Calculated properties

With PBEsol on HSE06 geometries, we obtain for a Ge-on-Zr substitution in m-zirconium(IV) oxide (charge +1, spin 1/2, about C1 symmetry, nucleus: Zr with 7 O at 2.03 to 2.22 Å, 2.21 Å from the atom with the most spin) (remark: the isotropic part lacks core polarization) an anisotropic component (A∥ − A_iso)/2 of the ⁹¹Zr hyperfine tensor of -0.58 MHz.
With r2SCAN on HSE06 geometries, we obtain for an Al-on-Zr substitution in HfZrO4 (hafnium zirconate) (space group Pc) (polar orthorhombic phase, Hf and Zr in alternate (001) planes, charge 0, spin 1/2, about C1 symmetry, nucleus: Zr with 7 O at 2.04 to 2.29 Å, 3.68 Å from the atom with the most spin) (remark: a lower, rearranged state exists; the isotropic part lacks core polarization; in a test radical the isotropic part was over 25% off the all-electron value) an anisotropic component (A∥ − A_iso)/2 of the ⁹¹Zr hyperfine tensor of 0.16 MHz.